{"formula": "CdHgZnS3", "sg": "Pmm2", "case": "In substituting for Zn (site 2 of 2), 1 in 4", "xc": "AM05", "remark": "doubtful: it includes the strain energy of another functional's geometry", "ΔE_sub [eV]": 1.0}
{"formula": "orthorhombic ordered Ba0.5Sr1.5Au3", "sg": "No. 38", "xc": "PET-OMAD-S (machine-learned potential)", "volume [Å³ per atom]": 27}
{"formula": "tetragonal BaPt4Al4", "sg": "No. 87", "xc": "r²SCAN+SOC", "mean density of states in a window of roughly ±0.2 eV centred on EF [states/eV per atom]": 0.327}
{"formula": "W2Fe3Si", "sg": "P63/mmc", "case": "Hf substituting for W, 8.33% Hf", "xc": "PBEsol", "mean density of states in a window of roughly ±0.4 eV centred on EF [states/eV per atom]": 1.081, "spin polarization P close to the Fermi level [%]": -26.69, "M_tot per cell [Bohr magnetons]": 25.3, "maximum spin magnetic moment on a single atom [Bohr magnetons]": 1.440}
{"formula": "monoclinic Sr2InSn", "sg": "No. 11", "case": "La replacing Sr (next to 4 In and 3 Sn), substitution level 1/16", "xc": "r²SCAN+D3(BJ)-ATM", "remark": "doubtful: it includes the strain energy of another functional's geometry", "ΔE_sub [eV]": -0.2}
{"formula": "rhombohedral Fe3Ga2", "sg": "No. 166", "case": "(11-20) slab, 8.1 Å thin film", "xc": "vdW-DF-cx", "net magnetization [μB/atom]": 1.3}
{"formula": "tetragonal Ni4Cu4Zn", "sg": "No. 139", "xc": "LDA", "remark": "doubtful: it includes the strain energy of another functional's geometry", "E_f [eV atom⁻¹]": 0.0}
{"formula": "Mg2Ag2In", "case": "(100) film, about 8 Å thick (on the ordered crystal's own axes)", "xc": "PBEsol+D3(BJ)", "electron work function [eV]": 3.9}